Computed values

Within PET-OMAD-S (machine-learned potential), NbCu2Al3 [#123] is found to have a formation energy of -0.22 eV per atom.
InSnSb2 [#65] was studied in RPA@r2SCAN (remark: doubtful: it includes the strain energy of another functional's geometry), where its formation energy equals 0.04 eV per atom.
Within revTPSS, Cu7In [Fm-3m] is found to have a formation energy of 0.04 eV per atom.
Within PET-OMAD-S (machine-learned potential), Hf4CN3 [Pmmm] is found to have a formation energy of -1.76 eV per atom.
Within SevenNet-l3i5 (machine-learned potential), Ca3Te2Se [Immm] is found to have a formation energy of -1.76 eV per atom.
Within r2SCAN, Cs3NaTe [#221] is found to have a formation energy of -0.65 eV per atom.
Within PBEsol, In2Ge2ScGaS6 [#5] is found to have a formation energy of -0.66 eV per atom.
Within SCAN, Ca3In2Al [#123] (remark: doubtful: it includes the strain energy of another functional's geometry) is found to have a formation energy of -0.49 eV per atom.
MgCu5 [P6/mmm] was studied in mBEEF, where its formation energy equals -0.05 eV per atom.
Sr2Cu2CdO2S2 [#139] was studied in MACE-MPA-0 (machine-learned potential), where its formation energy equals -1.35 eV per atom.
Within MACE-MPA-0 (machine-learned potential), CsTlCaBrI3 [Imm2] is found to have a formation energy of -1.54 eV per atom.
ordered CaMgSe0.25S0.25Te1.5 [#6] was studied in PBEsol, where its formation energy equals -1.24 eV per atom.